| compound | symmetry | case | functional | remark | net spin within the atom's Voronoi cell [electrons] |
|---|---|---|---|---|---|
| 4H-silicon carbide | - | Cu_{Si}, 4H polytype, charge -2, spin 1/2, on the hexagonal site of Si, about Cs symmetry, nucleus: Si with 4 C at 1.81 to 1.91 Å, 3.08 Å from the atom with the most spin, mean of 2 alike | DD-PBE0 on HSE06 geometries | - | 0.004 |
| diamond cubic Si | Fd-3m | interstitial F next to interstitial O, charge 0, spin 1/2, about Cs symmetry, nucleus: F with 1 Si at 1.63 Å, part of the defect, 2.4 Å from the atom with the most spin | r2SCAN on HSE06 geometries | this charge is never the stable one | 0.030 |
| orthorhombic hafnium oxide | #29 | V_{Hf}, charge -3, spin 1/2, about C1 symmetry, nucleus: Hf with 7 O at 2.00 to 2.31 Å, 4.15 Å from the atom with the most spin | DD-PBE0 on HSE06 geometries | this charge is never the stable one; the electron may be partly the host's own | 0.007 |